Simulation summary

Measurements on Nb3SiTe6 (phase not stated) find a density of 6.991 g/cm³ (single crystal, orthorhombic, calculated from X-ray cell). With r2SCAN+rVV10, we obtain for Nb3SiTe6 (space group Pc) a volumetric mass density of 6.77 g/cc, an E_compound − E_competing phases of 2 meV atom⁻¹, an atomisation energy per atom of 4.58 eV/atom and an electronic density of states at the Fermi level N(E_F) of 0.36 per eV per atom.

With HSE06, we obtain for KNaPd (space group Pnma) a calculated smallest valence-to-conduction band separation at the same k-point of 0.76 eV.

Experimentally, KSbS2 (C2/c) has a density of 3.19 g/cm³ (direct density measurement). With r2SCAN+rVV10, we obtain for KSbS2 (space group R-3m) a volumetric mass density of 3.64 g/cc, an E_compound − E_competing phases of 64 meV atom⁻¹ and an atomisation energy per atom of 3.27 eV/atom.

When Nb2CS2 (MXene) is measured, the band gap is 0 eV (a metal, no gap). With HSE06, we obtain for 3R-Nb2CS2 a calculated electronic band gap of 0.00 eV.

Calculations on ScCrN2 (space group R-3m) with r2SCAN+rVV10 yield a net spin moment of 0.00 μB/atom.

With PBE, we obtain for CeIr3Al2 (space group P6/mmm) a maximum local moment m_max of 0.39 μ_B, a saturation magnetization of 0.04 T, an unsigned degree of spin polarisation at E_F of 45 % and an energy by which FM order is favored over the best competing order of 1 meV per magnetic atom.

With r2SCAN, we obtain for Ni3US4 (space group Pm-3n) a bulk modulus K of 108 GPa.

With HSE06, we obtain for BaAg2SnSe4 (space group I222) a calculated smallest valence-to-conduction band separation at the same k-point of 1.12 eV.

Calculations on Cm3NCl6 (space group P-1) with r2SCAN+rVV10 yield a volumetric mass density of 6.37 g/cc, an E_compound − E_competing phases of 41 meV atom⁻¹ and an atomisation energy per atom of 4.95 eV/atom.

With r2SCAN, we obtain for Cr3VS6 (space group Imm2) a calculated electronic band gap of 0.19 eV.

Calculations on potassium hexafluoropalladate(IV) (space group P-3m1) with r2SCAN yield a volumetric mass density of 3.81 g/cc, an E_compound − E_competing phases of -116 meV atom⁻¹ and an atomisation energy per atom of 3.57 eV/atom.

With r2SCAN+rVV10, we obtain for CoPtS2Br2 (space group R-3m) a maximum local moment m_max of 2.54 μ_B and a saturation magnetization of 0.00 T.

With r2SCAN+rVV10, we obtain for NaNb(AsO4)2 (space group C2/m) a volumetric mass density of 4.09 g/cc and an atomisation energy per atom of 4.98 eV/atom.

With PBE, we obtain for caesium hexachloroniobate(V) (space group F-43m) a volumetric mass density of 2.39 g/cc, an E_compound − E_competing phases of -35 meV atom⁻¹ and an atomisation energy per atom of 3.60 eV/atom.

With r2SCAN, we obtain for LaPd2Pt3 (space group P6/mmm) a volumetric mass density of 14.01 g/cc, an E_compound − E_competing phases of -10 meV atom⁻¹, an atomisation energy per atom of 5.64 eV/atom and an electronic density of states at the Fermi level N(E_F) of 0.75 per eV per atom.

Calculations on ZnFeMoO4 (space group Imma) (double counting: following, kelvin: 600) with PBEsol+DMFT at 600 K yield a proportion of states on the magnetic ions at that gap's poorer edge of 72 %.

With r2SCAN, we obtain for Zr8B3 (space group I4/mmm) a volume per atom of 19.8 Å^3/atom.

With r2SCAN, we obtain for Na6BiH2Cl (space group Pmn21) an ε_∞ (r2SCAN) of 4.58.

With r2SCAN, we obtain for SrNiRuB2 (space group P4/nmm) a formation energy from the elements of -0.27 eV/atom.

Calculations on WRuSn (space group F-43m) with r2SCAN+rVV10 yield a net spin moment of 0.00 μB/atom.

With r2SCAN, we obtain for BaAcMnFeO6 (space group F-43m) a formation energy from the elements of -2.69 eV/atom.

Calculations on triiron tetrasulfide (space group Fd-3m) with PBE yield a formation energy from the elements of -0.39 eV/atom.

With r2SCAN+rVV10, we obtain for LiPt2NbS6 (space group P3m1) a formation energy from the elements of -0.80 eV/atom.

Calculations on Mn3VO6 (space group R3) with r2SCAN+U yield a volume per atom of 10.4 Å^3/atom.

Calculations on Ag3Pd5O12 (space group Immm) with r2SCAN yield a volumetric mass density of 7.51 g/cc, an E_compound − E_competing phases of 3 meV atom⁻¹, an atomisation energy per atom of 3.59 eV/atom and an electronic density of states at the Fermi level N(E_F) of 0.28 per eV per atom.

Measurements on CsCuCl3 (perovskite) find an optical gap of 2.2 eV (film, direct, UV-Vis Tauc plot). Calculations on cubic perovskite cesium trichlorocuprate(II) with r2SCAN+rVV10 yield a calculated electronic band gap of 0.00 eV.

Calculations on lithium aluminum ditelluride (space group P41212) with HSE06 yield a calculated electronic band gap of 2.72 eV.

Calculations on Mg3ScN3 (space group R-3) with r2SCAN yield a net spin moment of 0.00 μB/atom.

Calculations on RbHF2·H2O (space group Pc) with r2SCAN yield a volume per atom of 13.1 Å^3/atom.

With PBE, we obtain for YIrPtSi2 (space group P4/nmm) a G of 73 GPa and a Young modulus of 191 GPa.

Calculations on Mn2Ga2S5 (space group P-3m1) with r2SCAN yield a volume per atom of 20.3 Å^3/atom.

Calculations on O3-sodium cobalt oxide with PBE yield a volumetric mass density of 4.90 g/cc, an E_compound − E_competing phases of -12 meV atom⁻¹ and an atomisation energy per atom of 4.39 eV/atom.